ScTi2B2O2 in R-3m
functional: r²SCAN+rVV10, from the optical spectrum
plasma energy of the free electrons: 4.60 eV

K3BaMgSi in P4/nmm
functional: r²SCAN, from the optical spectrum
plasma energy of the free electrons: 2.94 eV

orthorhombic CaBi₂ in #63
functional: r²SCAN, from the optical spectrum
plasma energy of the free electrons: 4.98 eV

trigonal Hf₃Hg₂B₄ in #164, wavelength: 1064, thickness: 10
functional: r²SCAN, from the optical spectrum
plasma energy of the free electrons: 3.74 eV